DFT results

At the HISS level, the S(O)-F(O) complex in alpha-quartz SiO2 in P3221 (total spin moment of 1 μB in the 0 charge state and 0 μB in the -1 charge state, with a metastable structure in the 0 charge state) (remark: it has rearranged away from the named sites; one charge is never the lowest (negative U); one vibration describes it poorly; such values missed their lab check) shows a HR factor, q = 0, starting at the q = -1 geometry of 83, a ħΩ (charge 0, 0/-1 configuration coordinate) of 20 meV, a HR factor, q = -1, starting at the q = 0 geometry of 110, a ħΩ (charge -1, 0/-1 configuration coordinate) of 31 meV and a luminescence band width at 0 K for capture of a hole by the defect with charge -1 of 0.50 eV.

At the HSE level, C(Si) in beta-Si3N4 in P63/m (total spin moment of 0 μB in the -2 charge state and 1 μB in the -3 charge state) (remark: one charge is never the lowest (negative U); one vibration describes it poorly; from an extrapolated curve; such values missed their lab check) shows a HR factor, q = -3, starting at the q = -2 geometry of 51.